Simulation summary

transition-state theory on optB88-vdW//r2SCAN+rVV10 predicts that the reaction Si-H* + BuSH → Si-SBu* + H2 (BuSH = butanethiol) on α-cristobalite SiO2(101) with 4.9 Si-H per nm² (1.63 nm² cell, gas at 10 Pa) (remark: r2SCAN+rVV10 missed its lab check on sticking probabilities) has a log10 of the net rate per site in s⁻¹, ignoring competing reactions (150 °C) of -18.2, a log10 of the net rate per site in s⁻¹, ignoring competing reactions (250 °C) of -14.9, a log10 of the net rate per site in s⁻¹, ignoring competing reactions (350 °C) of -12.6 and a log10 of the net rate per site in s⁻¹, ignoring competing reactions (450 °C) of -10.9. transition-state theory on optB88-vdW//r2SCAN+rVV10 predicts that the reaction [C4H4N]* + HfCp(NMe2)3 → NMe2* + [C4H4N]Hf(C5H5)(NMe2)2* (HfCp(NMe2)3 = (cyclopentadienyl)tris(dimethylamido)hafnium) at a full inhibitor layer of pyrrole (bound by pyrrole → C4H4N* + ½ H2; 4.0 per nm²), less one molecule per cell, on bare Cu(111) (1.48 nm² cell, gas at 10 Pa) (remark: not checked against measurements; a product has no bond to the surface, and might desorb; from a constrained structure, not a true saddle; the product can fall back, so it assumes a further step that takes 1 s; with estimated vibrations) has a log10 of the net rate per site in s⁻¹, ignoring competing reactions (150 °C) of 0.0, a log10 of the net rate per site in s⁻¹, ignoring competing reactions (250 °C) of -2.9 and a log10 of the net rate per site in s⁻¹, ignoring competing reactions (350 °C) of -4.9. transition-state theory on optB88-vdW//r2SCAN+rVV10 predicts that the reaction Mo(NMe2)4 → C8H23MoN4* + H* (by C-H scission, on the surface's metal atoms; Mo(NMe2)4 = tetrakis(dimethylamido)molybdenum) at a full inhibitor layer of aniline (bound by aniline → C6H6N* + ½ H2; 4.5 per nm²), less one molecule per cell, on bare TiN(100) (1.78 nm² cell, gas at 10 Pa) (remark: not checked against measurements; assumes that the H is carried off; from a constrained structure, not a true saddle; other bonds change too; with estimated vibrations) has a log10 of the net rate per site in s⁻¹, ignoring competing reactions (150 °C) of -15.7, a log10 of the net rate per site in s⁻¹, ignoring competing reactions (250 °C) of -14.0 and a log10 of the net rate per site in s⁻¹, ignoring competing reactions (350 °C) of -12.8. transition-state theory on r2SCAN+rVV10 predicts that the reaction [C4H7O]* + Hf(NEtMe)4 → NEtMe* + [C4H7O]Hf(NEtMe)3* (Hf(NEtMe)4 = tetrakis(ethylmethylamido)hafnium) at a full inhibitor layer of butanal (bound by butanal → C4H7O* + ½ H2; 3.8 per nm²), less one molecule per cell, on pristine Ru(0001) (1.57 nm² cell, gas at 10 Pa) (remark: not checked against measurements; the product can fall back, so it assumes a further step that takes 1 s; with estimated vibrations) has a log10 of the net rate per site in s⁻¹, ignoring competing reactions (150 °C) of -4.2, a log10 of the net rate per site in s⁻¹, ignoring competing reactions (250 °C) of -4.9 and a log10 of the net rate per site in s⁻¹, ignoring competing reactions (350 °C) of -7.0. transition-state theory on rev-vdW-DF2//r2SCAN+rVV10 predicts that the reaction O-H* + Hf(NMe2)4 → O-Hf(NMe2)3* + HNMe2 (Hf(NMe2)4 = tetrakis(dimethylamido)hafnium) at a full inhibitor layer of aniline (bound by aniline + OH* → C6H6N* + H2O; 4.2 per nm²) on amorphous HfO2 with 6.7 OH per nm² (1.19 nm² cell, gas at 10 Pa) (remark: not checked against measurements; a surface atom is drawn up, over an unknown barrier; an unconfirmed saddle; one patch of a glass that a learned potential made; with estimated vibrations) has a log10 of the net rate per site in s⁻¹, ignoring competing reactions (150 °C) of -27.2, a log10 of the net rate per site in s⁻¹, ignoring competing reactions (250 °C) of -23.0 and a log10 of the net rate per site in s⁻¹, ignoring competing reactions (350 °C) of -20.2. transition-state theory on r2SCAN+rVV10 predicts that the reaction MoCl5 → MoCl4* + Cl* at a full inhibitor layer of trimethoxy(propyl)silane (bound by Si(nPr)(OMe)3 → SiC6H15O3* + ½ H2; 1.8 per nm²) on pristine Pt(111) (1.67 nm² cell, gas at 10 Pa) (remark: not checked against measurements; from a constrained structure, not a true saddle; the adsorbed precursor is ionized, so this holds only at about one per cell; the inhibitors move aside, over an unknown barrier; the product can fall back, so it assumes a further step that takes 1 s; the rate leaves out the wait in a deeper state, so may be far too fast; the top may be a constrained point on the way into the layer; with estimated vibrations) has a log10 of the net rate per site in s⁻¹, ignoring competing reactions (250 °C) of 4.1, a log10 of the net rate per site in s⁻¹, ignoring competing reactions (400 °C) of 2.8 and a log10 of the net rate per site in s⁻¹, ignoring competing reactions (550 °C) of -0.2. transition-state theory on rev-vdW-DF2//r2SCAN+rVV10 predicts that the reaction MoCl5 → MoCl4* + Cl* at a full inhibitor layer of 1,2,4-triazole (bound by triazole → C2H3N3*; 2.6 per nm²), less one molecule per cell, on pristine Mo(110) (1.54 nm² cell, gas at 10 Pa) (remark: not checked against measurements; an upper limit; with estimated vibrations) has a log10 of the net rate per site in s⁻¹, ignoring competing reactions (250 °C) of 4.1, a log10 of the net rate per site in s⁻¹, ignoring competing reactions (400 °C) of 4.1 and a log10 of the net rate per site in s⁻¹, ignoring competing reactions (550 °C) of 4.0. transition-state theory on optB88-vdW//r2SCAN+rVV10 gives the reaction N-H* + MoO2Cl2 → N-MoO2Cl* + HCl at a full inhibitor layer of trichloro(propyl)silane (bound by Si(nPr)Cl3 + H* → SiC3H7Cl2* + HCl; 2.6 per nm²), less one molecule per cell, on amorphous Si3N4 surface with 4.3 NH2 nm⁻² and 4.3 NH nm⁻² (1.16 nm² cell, gas at 10 Pa) (remark: not checked against measurements; from a constrained structure, not a true saddle; its edge-sharing tetrahedra may be unusually reactive; one patch of a glass that a learned potential made; the slab has a lower form; with estimated vibrations) a log10 of the net rate per site in s⁻¹, ignoring competing reactions (250 °C) of -4.9, a log10 of the net rate per site in s⁻¹, ignoring competing reactions (400 °C) of -3.8 and a log10 of the net rate per site in s⁻¹, ignoring competing reactions (550 °C) of -3.1. transition-state theory on rev-vdW-DF2//r2SCAN+rVV10 gives the reaction [C3H4F3S]* + MoCl5 → Cl* + [C3H4F3S]MoCl4 at a full inhibitor layer of CF3C2H4SH (bound by CF3C2H4SH + OH* → C3H4SF3* + H2O; 2.7 per nm²) on amorphous Al2O3 with 7.2 OH per nm² (1.11 nm² cell, gas at 10 Pa) (remark: not checked against measurements; no saddle was found; one patch of a glass that a learned potential made; the products lie above the transition state; the slab has a lower form; with estimated vibrations) a log10 of the net rate per site in s⁻¹, ignoring competing reactions (250 °C) of 4.1, a log10 of the net rate per site in s⁻¹, ignoring competing reactions (400 °C) of 4.1 and a log10 of the net rate per site in s⁻¹, ignoring competing reactions (550 °C) of 4.0. transition-state theory on optB88-vdW//r2SCAN+rVV10 gives the reaction BuPO3H2 → C4H10O3P* + H* (by C-H scission; BuPO3H2 = butylphosphonic acid) on bare Co(0001) (1.47 nm² cell, gas at 10 Pa) (remark: r2SCAN+rVV10 missed its lab check on sticking probabilities; assumes that the H is carried off; with estimated vibrations) a log10 of the net rate per site in s⁻¹, ignoring competing reactions (150 °C) of 3.0, a log10 of the net rate per site in s⁻¹, ignoring competing reactions (250 °C) of 2.8, a log10 of the net rate per site in s⁻¹, ignoring competing reactions (350 °C) of 2.0 and a log10 of the net rate per site in s⁻¹, ignoring competing reactions (450 °C) of 1.5. transition-state theory on r2SCAN+rVV10 gives the reaction [C5H7O2]* + Hf(NMe2)4 → NMe2* + [C5H7O2]Hf(NMe2)3* (Hf(NMe2)4 = tetrakis(dimethylamido)hafnium) at a full inhibitor layer of acetylacetone (enol) (bound by Hacac + OH* → C5H7O2* + H2O; 3.1 per nm²) on a-Ta2O5 (4.7 OH/nm²) (1.27 nm² cell, gas at 10 Pa) (remark: not checked against measurements; a product has no bond to the surface, and might desorb; an unconfirmed saddle; one patch of a glass that a learned potential made; other bonds change too; the slab has a lower form; with estimated vibrations) a log10 of the net rate per site in s⁻¹, ignoring competing reactions (150 °C) of -18.8, a log10 of the net rate per site in s⁻¹, ignoring competing reactions (250 °C) of -16.5 and a log10 of the net rate per site in s⁻¹, ignoring competing reactions (350 °C) of -15.0. transition-state theory on rev-vdW-DF2//r2SCAN+rVV10 gives the reaction Cl* + SiH3Me → H* + SiH2MeCl (SiH3Me = methylsilane) on Si0.5Ge0.5(100)-(2×1), with one Cl on each dimer atom (1.22 nm² cell, gas at 10 Pa) (remark: this method missed its lab check on sticking probabilities; one random arrangement of the alloy) a log10 of the net rate per site in s⁻¹, ignoring competing reactions (150 °C) of -11.1, a log10 of the net rate per site in s⁻¹, ignoring competing reactions (250 °C) of -8.8, a log10 of the net rate per site in s⁻¹, ignoring competing reactions (350 °C) of -7.2 and a log10 of the net rate per site in s⁻¹, ignoring competing reactions (450 °C) of -6.1. transition-state theory on HSE06-D3(BJ)//r2SCAN+rVV10 gives the reaction Cl* + SiMe3(NMe2) → NMe2* + SiMe3Cl (SiMe3(NMe2) = (dimethylamino)trimethylsilane) on Cl/Si(100)-(2×1) at one Cl per dimer atom (1.18 nm² cell, gas at 10 Pa) (remark: r2SCAN+rVV10 missed its lab check on sticking probabilities; a higher saddle may lie on the way) a log10 of the net rate per site in s⁻¹, ignoring competing reactions (150 °C) of -21.7, a log10 of the net rate per site in s⁻¹, ignoring competing reactions (250 °C) of -18.3, a log10 of the net rate per site in s⁻¹, ignoring competing reactions (350 °C) of -16.0 and a log10 of the net rate per site in s⁻¹, ignoring competing reactions (450 °C) of -14.3. transition-state theory on optB88-vdW//r2SCAN+rVV10 gives the reaction HfCp(NMe2)3 → Hf(C5H5)(NMe2)2* + NMe2* (HfCp(NMe2)3 = (cyclopentadienyl)tris(dimethylamido)hafnium) at a full inhibitor layer of butylphosphonic acid (bound by BuPO3H2 → PC4H10O3* + ½ H2; 5.4 per nm²) on pristine W(110) (1.48 nm² cell, gas at 10 Pa) (remark: not checked against measurements; a surface atom is drawn up, over an unknown barrier; from a constrained structure, not a true saddle; the final products' energy is unknown; with estimated vibrations) a log10 of the net rate per site in s⁻¹, ignoring competing reactions (150 °C) of -111.8, a log10 of the net rate per site in s⁻¹, ignoring competing reactions (250 °C) of -91.8 and a log10 of the net rate per site in s⁻¹, ignoring competing reactions (350 °C) of -78.2.